Task: estimate the r2SCAN+rVV10 with HSE06 band edges result for Zr at the Al position in aluminum antimonide AlSb (F-43m) (remark: this method missed its lab check).
Answer: most positive stable charge 1 e and lower limit of the stable charge states -1 e

Q: What does GGA-PBEsol give for the band of the rock of CH3 bonded to C (mixed with the N-C stretch of CH3 bonded to N; the lower in wavenumber of 2 such; one mode per cell) at the reacting site after the step Si-H* + Hf(NEtMe)4 → Si-NEtMe* + HfH(NEtMe)3 on Si(100)-(2×1), with one H on each dimer atom (1.2 nm² cell) (remark: not checked against measurements; the product may have lower forms)?
A: The IIR per cell (E ⊥ surface) is 24 km/mol.

Q: What does r2SCAN+rVV10 give for a 180° ferroelectric domain wall lying in the (11-20) plane of wurtzite Al0.875B0.125N (armchair polarity-inversion boundary, single sample of random alloy occupancy over 240 sites)?
A: The average length of the bonds formed by Al within a ferroelectric domain is 1.881 Å, the average length of the bonds formed by B within a ferroelectric domain is 1.667 Å, the mean bond length of Al at the wall is 1.875 Å and the mean bond length of B at the wall is 1.658 Å.

Task: estimate the transition-state theory on HSE06-D3(BJ)//r2SCAN+rVV10 result for bis(ethylcyclopentadienyl)ruthenium adsorbed on a full inhibitor layer of butylphosphonic acid (bound by BuPO3H2 + OH* → PC4H10O3* + H2O; 4.5 per nm²) on hydroxylated m-ZrO2(-111) slab carrying 4.5 bridging OH per nm² (supercell area 1.33 nm², p_gas = 10 Pa) (remark: not checked against measurements; the reference layer relaxed to a lower form; with estimated vibrations).
Answer: log₁₀ of the equilibrium fractional surface coverage of the undissociated molecule at 250 °C, reactions excluded -7.6

Task: estimate the LAK on r2SCAN geometries result for an O atom (bonded to 4 In at 2.11 to 2.50 Å) in underdense amorphous InGaZnO4 of density 5.24 g/cm³ (defect-free, melt-quenched sample 2) (remark: such values missed their lab check; a learned potential made the glass).
Answer: ¹⁷O QCC (C_Q) 2.88 MHz

Task: estimate the ωB97M-V//ωB97X-D3(BJ) result for gaseous Ir(hfac)(CO)2 (name: dicarbonyl(hexafluoroacetylacetonato)iridium).
Answer: C 2p character of the excess-electron orbital in the relaxed anion 60 %, O 2p character of the excess-electron orbital in the relaxed anion 29 %, F 2p character of the excess-electron orbital in the relaxed anion 4 % and root-mean-square radius of the excess electron's orbital at the optimized anion geometry 2.0 Å

Q: What does PBEsol ΔSCF on r2SCAN geometries give for interstitial F in bixbyite In2O3 (Ia-3) (charge -1, atom: In with 6 O at 2.15 to 2.32 Å and 1 F at 2.23 Å, 2.2 Å from the defect) (remark: such values missed their lab check, which had only other elements)?
A: The ΔEB(In 3d) relative to the same site in the perfect lattice is -0.34 eV and the In 3d binding energy minus its site-averaged value in the defect-free lattice is -0.33 eV.

Task: estimate the B2GP-PLYP-D3(BJ)//ωB97X-D3(BJ) result for the gas-phase dissociative electron attachment e⁻ + AlCl(OEt) → AlCl + OEt⁻ (remark: not checked against measurements).
Answer: thermodynamic threshold (T = 0 K) 1.27 eV